Relaxed structures from a DFT study of P on Ga's site at the Ga core of the 30° Shockley partial in GaAs (F-43m)

They can include metastable forms and reference structures, such as a clean host or a free molecule. Learned potentials proposed many of the starting structures, and made any amorphous part.

The defect in the dipole's cell (As288Ga287P, charge -2), relaxed in r2SCAN:
576
Lattice="21.4436 -19.6645 0.9696 20.3312 19.6645 -0.8532 0 0 16.0337" pbc="T T T"
As 12.491 9.411 -0.358
Ga 28.727 10.228 -0.276
As 17.191 6.132 -0.181
Ga 26.449 6.947 -0.186
As 19.486 9.397 -0.164
As 26.426 9.394 -0.199
Ga 14.824 10.222 -0.236
Ga 21.802 10.214 -0.154
As 14.849 12.683 -0.217
As 21.909 2.851 -0.06
Ga 17.252 3.678 -0.113
Ga 24.208 3.677 -0.078
As 24.146 6.127 -0.138
Ga 19.508 6.944 -0.145
As 21.807 12.667 -0.126
Ga 17.183 13.488 -0.143
Ga 24.12 13.487 -0.147
As 17.244 15.94 -0.065
As 24.146 15.937 -0.075
Ga 15.207 0.402 0.044
Ga 19.573 16.775 -0.033
As 12.964 -0.467 0.127
Ga 22.032 0.398 0.053
Ga 12.989 -2.929 0.273
Ga 26.87 -2.859 0.252
As 29.306 -6.917 0.409
As 31.698 -3.533 0.406
Ga 10.738 -6.308 0.455
Ga 31.631 -6.022 0.5
As 10.758 -3.904 0.467
As 8.397 -7.007 0.603
Ga 6.117 -2.893 0.737
Ga 34.102 -2.695 0.783
As 6.162 -0.43 0.935
As 34.154 -0.265 0.978
Ga 3.92 0.429 0.977
As 41.206 -0.426 1.086
Ga 38.926 0.401 1.132
As 4.228 2.878 1.212
Ga 6.601 3.658 1.312
As 6.644 6.128 1.391
Ga 34.489 3.616 1.486
As 34.496 6.094 1.53
Ga 8.987 6.925 1.568
Ga 11.326 10.265 1.618
As 11.429 2.793 1.696
As 13.687 6.126 1.724
Ga 29.904 6.989 1.691
As 29.895 9.425 1.7
As 9.588 -0.64 1.831
As 32.107 2.907 1.836
Ga 13.74 3.663 1.804
As 27.612 6.142 1.814
Ga 16.011 6.946 1.808
As 15.997 9.404 1.781
As 22.962 9.395 1.847
Ga 18.322 10.215 1.837
Ga 25.271 10.214 1.812
As 25.271 12.66 1.838
As 18.435 2.856 1.913
As 25.363 2.857 1.937
Ga 20.739 3.675 1.93
Ga 27.651 3.693 1.893
As 20.678 6.127 1.868
Ga 22.987 6.944 1.865
As 18.338 12.669 1.864
Ga 20.657 13.489 1.887
Ga 25.505 0.405 2.037
As 20.704 15.941 1.961
Ga 23.02 16.776 1.953
As 16.324 -0.426 2.078
As 23.21 -0.424 2.064
As 29.991 -0.301 2.114
Ga 11.784 0.369 2.082
Ga 18.6 0.406 2.057
As 18.734 -16.796 2.192
Ga 21.045 -15.961 2.17
As 21.111 -13.503 2.248
As 21.041 -3.693 2.195
Ga 16.421 -2.88 2.2
Ga 23.351 -2.876 2.202
Ga 16.475 -12.718 2.302
Ga 23.434 -12.683 2.266
As 16.49 -10.257 2.329
As 23.458 -10.222 2.293
Ga 18.801 -9.427 2.287
Ga 25.786 -9.408 2.346
As 18.785 -6.97 2.271
As 25.783 -6.942 2.317
Ga 14.17 -6.175 2.331
Ga 21.096 -6.149 2.259
As 14.139 -3.726 2.278
As 28.084 -3.631 2.302
Ga 30.429 -2.774 2.34
Ga 11.891 -9.478 2.445
Ga 28.112 -6.105 2.385
Ga 9.588 -3.034 2.429
As 30.45 -10.256 2.49
As 11.89 -7.052 2.451
As 32.789 -6.919 2.533
Ga 7.247 -6.185 2.627
P 31.993 0.7 2.637
Ga 35.127 -6.119 2.738
As 7.262 -3.748 2.691
As 35.176 -3.659 2.803
Ga 37.531 -2.879 2.91
Ga 7.497 0.346 2.901
As 2.791 -0.425 2.958
Ga 35.386 0.347 3.045
Ga 0.526 0.418 3.011
As 37.709 -0.422 3.092
As 7.816 2.792 3.302
As 35.618 2.821 3.464
Ga 10.189 3.568 3.64
As 10.167 6.064 3.599
Ga 33.382 6.972 3.554
As 12.493 9.412 3.648
As 31.039 6.281 3.712
Ga 12.49 6.933 3.702
Ga 28.737 10.23 3.726
As 14.941 2.851 3.846
Ga 31.014 3.875 3.802
As 17.192 6.13 3.827
Ga 26.453 6.96 3.823
As 19.491 9.396 3.843
As 26.431 9.406 3.807
Ga 14.823 10.232 3.769
As 14.841 12.697 3.785
As 21.905 2.853 3.949
As 28.782 2.89 3.912
Ga 17.251 3.675 3.896
Ga 24.201 3.676 3.936
As 24.151 6.129 3.871
Ga 19.51 6.943 3.864
Ga 21.806 10.215 3.854
As 21.817 12.667 3.879
Ga 17.176 13.498 3.866
Ga 24.13 13.493 3.856
As 24.174 15.942 3.92
As 17.231 15.952 3.943
Ga 15.134 0.399 4.046
Ga 19.561 16.779 3.978
As 12.867 -0.442 4.132
As 19.756 -0.419 4.076
As 26.548 -0.429 4.113
Ga 22.046 0.402 4.061
Ga 28.793 0.427 4.105
As 22.187 -16.785 4.166
Ga 17.576 -15.976 4.213
Ga 24.524 -15.959 4.193
As 17.575 -3.694 4.216
As 24.525 -3.696 4.232
Ga 19.872 -2.872 4.188
As 17.635 -13.517 4.292
As 24.589 -13.501 4.272
Ga 19.948 -12.691 4.258
As 19.964 -10.234 4.29
Ga 15.347 -9.42 4.343
Ga 22.282 -9.417 4.292
As 15.327 -6.972 4.334
As 22.264 -6.961 4.274
Ga 17.627 -6.146 4.275
Ga 24.584 -6.15 4.303
Ga 12.959 -2.899 4.262
Ga 26.841 -2.87 4.272
Ga 26.93 -12.707 4.356
As 13.048 -10.255 4.436
As 26.955 -10.235 4.364
As 29.295 -6.93 4.417
Ga 10.72 -6.211 4.442
As 10.701 -3.785 4.448
As 31.648 -3.577 4.421
Ga 29.286 -9.409 4.468
Ga 31.625 -6.066 4.504
As 8.404 -6.996 4.604
Ga 6.15 -2.869 4.731
Ga 34.017 -2.812 4.814
As 6.274 -0.421 4.902
Ga 4.007 0.407 4.935
Ga 32.081 0.75 5.033
As 34.255 -0.37 5.141
As 41.124 -0.42 5.104
Ga 38.828 0.408 5.141
As 4.249 2.864 5.209
Ga 6.629 3.617 5.312
As 6.657 6.101 5.389
Ga 34.527 3.763 5.48
As 34.535 6.199 5.545
Ga 8.993 6.916 5.568
Ga 11.326 10.257 5.626
As 9.449 -0.584 5.679
As 11.423 2.78 5.713
As 32.216 3.06 5.729
As 13.686 6.124 5.732
Ga 29.89 7.029 5.745
As 29.888 9.458 5.73
Ga 13.725 3.658 5.813
As 27.602 6.163 5.832
Ga 16.009 6.945 5.812
As 15.999 9.404 5.782
Ga 18.325 10.215 5.841
Ga 25.274 10.219 5.822
As 25.276 12.664 5.844
As 18.431 2.857 5.925
Ga 20.737 3.672 5.943
Ga 27.624 3.716 5.893
As 20.679 6.125 5.877
Ga 22.988 6.944 5.874
As 22.965 9.395 5.855
As 18.344 12.67 5.863
Ga 20.666 13.492 5.888
Ga 23.041 16.781 5.944
As 30.139 -0.361 6.031
As 25.344 2.863 5.958
As 20.721 15.945 5.956
As 16.291 -0.418 6.075
As 23.158 -0.425 6.106
Ga 11.615 0.325 6.111
Ga 18.577 0.405 6.06
Ga 25.432 0.41 6.105
As 18.713 -16.795 6.203
Ga 21.033 -15.964 6.178
As 21.034 -3.69 6.211
Ga 16.399 -2.871 6.207
Ga 23.342 -2.876 6.218
As 21.101 -13.506 6.256
Ga 16.507 -12.665 6.312
Ga 23.426 -12.686 6.275
As 16.504 -10.217 6.342
As 23.45 -10.228 6.3
Ga 18.812 -9.406 6.299
As 18.786 -6.955 6.285
As 25.772 -6.956 6.323
Ga 14.157 -6.149 6.337
Ga 21.096 -6.143 6.272
As 14.111 -3.7 6.279
As 28.06 -3.664 6.309
Ga 11.881 -9.436 6.45
Ga 25.779 -9.418 6.353
As 11.867 -7 6.444
Ga 28.098 -6.128 6.396
Ga 30.386 -2.803 6.35
As 30.451 -10.264 6.495
As 32.787 -6.927 6.547
Ga 9.549 -2.867 6.452
Ga 7.248 -6.169 6.629
As 7.265 -3.738 6.696
Ga 35.126 -6.129 6.753
As 35.164 -3.665 6.835
Ga 37.521 -2.873 6.923
As 2.835 -0.419 6.921
Ga 7.621 0.319 6.981
Ga 0.558 0.415 6.979
As 37.659 -0.411 7.141
Ga 35.353 0.447 7.225
As 7.814 2.793 7.333
As 35.597 2.897 7.472
Ga 10.174 3.581 7.638
As 10.169 6.074 7.608
Ga 33.372 7 7.575
As 31.059 6.211 7.716
Ga 12.49 6.936 7.708
As 12.496 9.413 7.657
Ga 28.727 10.26 7.745
Ga 31.057 3.77 7.764
As 17.19 6.131 7.834
Ga 26.448 6.965 7.843
As 19.491 9.397 7.849
As 26.428 9.412 7.822
Ga 14.828 10.224 7.773
As 14.854 12.686 7.787
As 14.932 2.852 7.855
As 28.792 2.901 7.886
Ga 17.241 3.675 7.905
As 24.145 6.134 7.886
Ga 19.508 6.943 7.872
Ga 21.807 10.216 7.861
As 21.819 12.669 7.884
Ga 17.188 13.493 7.866
Ga 24.133 13.497 7.861
As 17.253 15.948 7.936
As 24.174 15.946 7.926
Ga 28.943 0.456 8.002
As 21.899 2.854 7.967
Ga 24.197 3.683 7.956
Ga 19.587 16.779 7.975
As 12.834 -0.429 8.137
As 19.712 -0.418 8.099
As 26.661 -0.409 8.081
Ga 15.103 0.399 8.056
Ga 22.004 0.402 8.094
As 22.197 -16.788 8.161
Ga 17.581 -15.964 8.228
Ga 24.535 -15.965 8.183
As 17.554 -3.685 8.227
As 24.533 -3.689 8.24
Ga 19.856 -2.87 8.201
As 17.639 -13.505 8.301
As 24.593 -13.505 8.273
Ga 19.953 -12.687 8.27
Ga 26.935 -12.712 8.348
As 19.97 -10.23 8.298
Ga 22.287 -9.414 8.302
As 15.31 -6.954 8.345
As 22.27 -6.958 8.282
Ga 17.615 -6.137 8.287
Ga 24.59 -6.146 8.311
Ga 12.935 -2.877 8.278
Ga 26.849 -2.86 8.278
As 13.031 -10.219 8.45
As 26.955 -10.242 8.366
Ga 15.339 -9.404 8.355
As 29.292 -6.939 8.426
As 10.671 -3.742 8.448
As 31.637 -3.584 8.428
Ga 29.286 -9.416 8.473
Ga 10.708 -6.168 8.451
Ga 31.62 -6.069 8.516
As 8.398 -6.974 8.616
Ga 6.151 -2.873 8.734
Ga 34.003 -2.798 8.846
As 6.273 -0.417 8.912
Ga 4.014 0.414 8.928
As 41.201 -0.422 9.091
Ga 38.911 0.41 9.122
As 34.142 -0.352 9.223
As 4.247 2.871 9.211
Ga 6.617 3.652 9.303
As 6.651 6.125 9.396
Ga 34.492 3.748 9.521
As 34.529 6.188 9.552
Ga 8.992 6.922 9.574
Ga 11.329 10.257 9.636
As 11.414 2.79 9.717
As 32.191 2.999 9.742
As 13.683 6.127 9.742
Ga 29.901 7.021 9.727
As 29.89 9.456 9.727
As 9.436 -0.561 9.799
Ga 13.716 3.662 9.821
As 27.616 6.15 9.835
Ga 16.008 6.944 9.821
As 16 9.403 9.791
Ga 18.325 10.215 9.847
Ga 25.269 10.222 9.833
As 18.419 2.856 9.936
Ga 27.667 3.695 9.912
As 20.672 6.126 9.889
Ga 22.983 6.946 9.888
As 22.961 9.397 9.867
As 18.349 12.669 9.869
As 25.269 12.667 9.855
Ga 20.67 13.493 9.895
As 30.035 -0.403 10.021
As 25.373 2.863 9.959
Ga 20.726 3.673 9.955
As 20.732 15.947 9.965
Ga 23.054 16.783 9.954
As 16.237 -0.414 10.108
As 23.208 -0.421 10.092
Ga 11.606 0.343 10.13
Ga 18.537 0.404 10.088
Ga 25.501 0.409 10.075
As 18.733 -16.793 10.203
Ga 21.05 -15.964 10.178
As 21.04 -3.688 10.212
Ga 16.381 -2.865 10.224
Ga 23.35 -2.873 10.224
As 21.111 -13.507 10.262
Ga 16.503 -12.67 10.321
Ga 23.434 -12.69 10.279
As 16.504 -10.221 10.344
As 23.453 -10.231 10.308
Ga 18.814 -9.407 10.304
As 18.789 -6.955 10.286
As 25.769 -6.962 10.33
Ga 21.1 -6.141 10.277
As 14.087 -3.688 10.297
As 28.05 -3.679 10.317
Ga 25.78 -9.422 10.357
Ga 14.144 -6.136 10.354
Ga 28.093 -6.138 10.404
Ga 30.371 -2.822 10.361
Ga 32.177 0.646 10.408
As 30.452 -10.26 10.505
Ga 11.869 -9.399 10.47
As 11.841 -6.952 10.471
Ga 9.531 -2.856 10.472
As 32.793 -6.929 10.554
Ga 7.244 -6.176 10.645
As 7.261 -3.745 10.705
Ga 35.139 -6.148 10.752
As 35.198 -3.694 10.819
Ga 37.557 -2.891 10.92
As 2.896 -0.418 10.943
Ga 0.615 0.416 10.99
Ga 7.569 0.377 10.958
As 37.798 -0.437 11.112
Ga 35.514 0.362 11.179
As 7.783 2.83 11.333
As 35.626 2.847 11.462
Ga 10.153 3.584 11.632
As 10.163 6.076 11.62
Ga 33.383 6.995 11.577
As 31.054 6.26 11.724
Ga 12.487 6.934 11.719
As 12.493 9.413 11.67
Ga 31.091 3.845 11.763
As 17.182 6.127 11.846
Ga 26.457 6.963 11.841
As 26.43 9.41 11.828
Ga 14.827 10.22 11.783
Ga 28.74 10.229 11.76
As 14.854 12.68 11.799
As 14.918 2.847 11.866
As 28.842 2.868 11.896
Ga 17.235 3.67 11.919
As 24.153 6.13 11.89
Ga 19.501 6.942 11.882
As 19.486 9.397 11.86
Ga 21.803 10.218 11.871
As 21.816 12.673 11.897
Ga 17.189 13.484 11.874
Ga 24.131 13.497 11.875
As 17.261 15.935 11.946
As 24.177 15.951 11.947
As 21.908 2.854 11.967
Ga 24.206 3.676 11.952
Ga 19.589 16.775 11.981
As 19.754 -0.418 12.083
As 26.639 -0.419 12.109
Ga 15.043 0.395 12.105
Ga 22.049 0.402 12.082
Ga 28.925 0.388 12.053
As 22.205 -16.785 12.169
Ga 17.588 -15.968 12.229
Ga 24.537 -15.963 12.188
As 17.568 -3.69 12.222
As 24.535 -3.693 12.248
Ga 19.868 -2.87 12.203
As 12.737 -0.437 12.206
As 17.646 -13.509 12.305
As 24.596 -13.503 12.284
Ga 19.958 -12.688 12.275
As 19.971 -10.231 12.304
Ga 22.288 -9.415 12.308
As 15.322 -6.963 12.34
As 22.27 -6.959 12.289
Ga 17.626 -6.141 12.289
Ga 24.59 -6.148 12.32
Ga 12.926 -2.881 12.313
Ga 26.852 -2.867 12.289
Ga 26.932 -12.695 12.356
As 13.045 -10.232 12.438
As 26.957 -10.228 12.376
Ga 15.349 -9.409 12.358
As 29.302 -6.93 12.433
As 31.665 -3.572 12.429
Ga 29.29 -9.407 12.483
Ga 10.679 -6.132 12.499
Ga 31.633 -6.057 12.522
As 10.63 -3.673 12.51
As 8.391 -6.993 12.632
Ga 6.167 -2.898 12.749
Ga 34.066 -2.842 12.83
As 6.353 -0.436 12.927
Ga 32.304 0.629 12.897
Ga 4.062 0.416 12.973
As 41.238 -0.427 13.081
Ga 38.971 0.416 13.118
As 34.448 -0.442 13.213
As 4.248 2.877 13.226
Ga 6.602 3.684 13.312
As 6.647 6.146 13.407
Ga 34.54 3.727 13.51
As 34.542 6.171 13.551
Ga 8.99 6.932 13.585
Ga 11.327 10.27 13.646
As 11.377 2.776 13.735
As 32.25 2.948 13.7
Ga 13.709 3.64 13.834
As 13.671 6.111 13.754
As 27.612 6.147 13.839
Ga 15.999 6.937 13.833
Ga 29.913 6.978 13.766
As 15.993 9.398 13.804
As 29.897 9.42 13.753
Ga 25.267 10.21 13.842
As 18.432 2.855 13.938
Ga 27.655 3.697 13.865
As 20.675 6.126 13.893
Ga 22.985 6.943 13.888
As 22.957 9.394 13.873
Ga 18.32 10.211 13.86
As 18.341 12.666 13.885
As 25.26 12.656 13.869
Ga 20.662 13.491 13.908
As 30.277 -0.347 14.012
As 25.369 2.857 13.962
Ga 20.738 3.673 13.957
As 20.716 15.946 13.98
Ga 23.035 16.783 13.969
As 16.306 -0.428 14.074
As 23.211 -0.422 14.11
Ga 18.588 0.404 14.065
Ga 25.504 0.404 14.101
As 18.737 -16.788 14.211
Ga 21.051 -15.96 14.186
As 21.044 -3.689 14.22
Ga 16.408 -2.881 14.222
Ga 23.354 -2.874 14.231
As 21.112 -13.503 14.272
Ga 16.51 -12.676 14.326
Ga 23.435 -12.683 14.289
As 23.457 -10.224 14.317
Ga 18.815 -9.41 14.312
As 18.792 -6.958 14.294
As 25.781 -6.949 14.34
Ga 21.102 -6.142 14.285
As 14.122 -3.721 14.288
As 28.086 -3.654 14.32
Ga 11.614 0.36 14.272
As 16.507 -10.227 14.351
Ga 25.785 -9.411 14.369
As 11.87 -7.021 14.442
Ga 14.163 -6.17 14.354
Ga 28.109 -6.117 14.41
Ga 30.42 -2.786 14.371
As 30.453 -10.251 14.516
Ga 11.882 -9.457 14.458
As 32.792 -6.915 14.569
Ga 9.535 -3.005 14.633
Ga 7.236 -6.202 14.658
As 7.231 -3.768 14.741
Ga 35.142 -6.146 14.768
As 35.202 -3.699 14.845
Ga 37.56 -2.896 14.925
As 2.857 -0.416 14.948
Ga 0.577 0.418 15.004
Ga 7.347 0.411 15.026
As 37.892 -0.454 15.1
Ga 35.627 0.32 15.24
As 9.525 -0.625 15.305
As 7.758 2.842 15.337
As 35.643 2.817 15.463
As 10.155 6.076 15.63
Ga 33.383 6.954 15.581
Ga 10.151 3.587 15.663
Ga 31.077 3.652 15.742
As 31.085 6.121 15.74
Ga 12.484 6.932 15.729
As 14.944 2.846 15.87
As 28.782 2.902 15.892
Ga 29.033 0.478 15.963
As 19.743 -0.422 16.092
As 26.735 -0.407 16.101
As 22.195 -16.784 16.183
Ga 17.586 -15.969 16.244
Ga 24.53 -15.96 16.206
As 17.573 -3.7 16.233
Ga 19.87 -2.874 16.21
As 17.645 -13.512 16.316
As 24.594 -13.5 16.293
Ga 19.956 -12.687 16.286
As 19.972 -10.23 16.313
Ga 22.29 -9.411 16.318
As 22.276 -6.954 16.298
Ga 17.624 -6.153 16.298
Ga 24.598 -6.139 16.328
As 24.547 -3.682 16.255
Ga 26.931 -12.696 16.376
As 13.039 -10.266 16.45
As 26.958 -10.226 16.389
Ga 15.342 -9.433 16.368
As 15.323 -6.983 16.352
Ga 29.29 -9.398 16.494
